First-principles data

CuAlGeS<sub>4</sub> (space group I-4) / Meep, on r²SCAN with the gap of HSE06 / wire grid polarizer contrast ratio at 193 nm 37.2 dB / pass-axis transmittance of the wire grid at 193 nm 23 %
GdVO4 (space group I41/amd) / Meep, on r²SCAN+U with the gap of HSE06 / wire grid polarizer contrast ratio at 193 nm 29.1 dB / pass-axis transmittance of the wire grid at 193 nm 29 %
Cs<sub>4</sub>Tl<sub>2</sub>O (space group R-3m) / Meep, on r²SCAN / wire grid polarizer contrast ratio at 193 nm 0.2 dB / pass-axis transmittance of the wire grid at 193 nm 16 %
anti-PbCl2-type Cs<sub>2</sub>S / Meep, on r²SCAN+U+rVV10 with the gap of HSE06 / wire grid polarizer contrast ratio at 193 nm 15.9 dB / pass-axis transmittance of the wire grid at 193 nm 31 %
quadruple perovskite TmCu₃Mn₄O₁₂ / Meep, on r²SCAN / wire grid polarizer contrast ratio at 193 nm 16.4 dB / pass-axis transmittance of the wire grid at 193 nm 31 %
DyCuGe (space group P6<sub>3</sub>mc) / Meep, on r²SCAN / wire grid polarizer contrast ratio at 193 nm 18.5 dB / pass-axis transmittance of the wire grid at 193 nm 30 %
Ca2Hf7O16 (space group R-3) / Meep, on r²SCAN with the gap of HSE06 / wire grid polarizer contrast ratio at 193 nm 2.8 dB / pass-axis transmittance of the wire grid at 193 nm 75 %
Sc<sub>3</sub>SbTe<sub>3</sub> (space group I4<sub>1</sub>32), gap: HSE06, wavelength: 193, period: 100, width: 30, height: 150 / an index that was given by hand (remark: with an index that was given by hand) / wire grid polarizer contrast ratio at 193 nm 18.8 dB / pass-axis transmittance of the wire grid at 193 nm 27 % / n (film, λ = 193 nm) 1.57 / Im(ñ) of the film at 193 nm 1.55